amorphous InGaZnO4, O atom (neighbours Ga at 1.96 Å (which has 5 O), Ga at 2.07 Å (5 O), In at 2.21 Å (5 O), In at 2.22 Å (6 O); 3.74 Å from the defect) at interstitial H (charge -1; as H on metal; nearest metals Ga at 1.7 Å, Zn at 1.8 Å, Ga at 2.9 Å, Zn at 2.9 Å and Ga at 3.2 Å) by r²SCAN (remark: such values missed their lab check; a learned potential made the glass; usually not the lowest form at this charge) => oxygen-17 quadrupolar coupling C_Q 1.85 MHz, EFG asymmetry parameter η 0.57
non-crystalline SiO2 with 4.1 surface OH groups per square nanometer, reaction O-[C4H12NSi]* + HfCl4 → O-HfCl3* + [C4H12NSi]Cl at a full inhibitor layer of bis(dimethylamino)dimethylsilane (bound by SiMe2(NMe2)2 + H* → SiC4H12N* + C2H7N; 2.1 per nm²), 10 Pa gas pressure, 1.45 nm² cell by transition-state theory on HSE06-D3(BJ)//r2SCAN+rVV10 (remark: not checked against measurements; from a constrained structure, not a true saddle; one patch of a glass that a learned potential made; the slab has a lower form; with estimated vibrations) => log10 of the first-order rate constant for reaction of the adsorbed species, in s⁻¹, at 250 °C -0.4